Task: estimate the r²SCAN result for a (100)-oriented surface of monoclinic BaCuGa in C2/m.
Answer: specific surface energy 0.52 J m-2

Q: What does r²SCAN give for a (0001)-oriented surface of hexagonal CoAl3 in P63/mmc (no spin)?
A: The specific surface energy is 1.71 J m-2.

Task: estimate the r²SCAN result for the (011) surface of BaNi2P4 in Immm (no spin).
Answer: specific surface energy 0.68 J m-2

Task: estimate the r2SCAN+rVV10 result for the (-311) surface of Hf2ON2 in P1.
Answer: specific surface energy 1.76 J m-2

Q: What does r2SCAN+rVV10 give for a (011)-oriented surface of orthorhombic LiMgMnIn14As16 in Fmm2?
A: The specific surface energy is 0.84 J m-2.

Q: What does r²SCAN give for a (112)-oriented surface of tetragonal HfGaAlGe in I-4m2?
A: The specific surface energy is 0.83 J m-2.

Task: estimate the r²SCAN result for a (011)-oriented surface of monoclinic Rb2TiO2(OH)2 in C2/c.
Answer: specific surface energy 0.24 J m-2

Q: What does r²SCAN give for a (001)-oriented surface of tetragonal V9Mn8Fe2 in I4/mmm?
A: The specific surface energy is 2.80 J m-2.

Q: What does r2SCAN+rVV10 give for a (110)-oriented surface of chalcopyrite BeSiSb2?
A: The specific surface energy is 0.96 J m-2.

Q: What does r²SCAN give for a (0001)-oriented surface of rhombohedral Zr19Te20 in R3m?
A: The specific surface energy is 0.08 J m-2.

Q: What does r2SCAN+rVV10 give for the (001) surface of ScZr2Te2 in I4/mmm?
A: The specific surface energy is 0.23 J m-2.

Task: estimate the r2SCAN+rVV10 result for a (321)-oriented surface of tetragonal HfSb2 in I4/mcm.
Answer: specific surface energy 1.32 J m-2

Q: What does r²SCAN give for a (102)-oriented surface of tetragonal VRe4B3 in I4/mcm?
A: The specific surface energy is 2.84 J m-2.

Q: What does r²SCAN give for a (0001)-oriented surface of hexagonal Ta36AuSi17C18 in P-6m2?
A: The specific surface energy is 2.15 J m-2.

Q: What does PBEsol give for a (010)-oriented surface of orthorhombic Ni10In2Pb3Sn4Ge10 in Amm2 (another cut, no spin)?
A: The specific surface energy is 0.40 J m-2.

Q: What does r²SCAN give for the (107) surface of Ti2Mo2Ru in I4/mmm?
A: The specific surface energy is 2.89 J m-2.

Task: estimate the r²SCAN result for the (104) surface of SrCu2Ge2 in I4/mmm.
Answer: specific surface energy 0.95 J m-2

Q: What does r2SCAN+U+rVV10 give for a (010)-oriented surface of triclinic CuCrO4 in P-1?
A: The specific surface energy is 0.57 J m-2.

Task: estimate the r²SCAN result for a (01-13)-oriented surface of trigonal Mn4Ni5Al3 in P3m1.
Answer: specific surface energy 1.94 J m-2

Q: What does r2SCAN+rVV10 give for a (01-13)-oriented surface of trigonal KSc2O2N in P-3m1?
A: The specific surface energy is 1.08 J m-2.

Q: What does r²SCAN give for a (201)-oriented surface of monoclinic KBa24Sb6I29 in C2/m?
A: The specific surface energy is 0.12 J m-2.

Q: What does r²SCAN give for a (121)-oriented surface of orthorhombic Ba6Al2Te3O18 in Immm (remark: perhaps lowered by a distortion)?
A: The specific surface energy is 0.92 J m-2.

Task: estimate the r²SCAN result for a (10-10)-oriented surface of hexagonal MgTiO2 in P63/mmc.
Answer: specific surface energy 1.72 J m-2

Q: What does r2SCAN+rVV10 give for a (10-11)-oriented surface of α-Mg3Sb2?
A: The specific surface energy is 0.70 J m-2.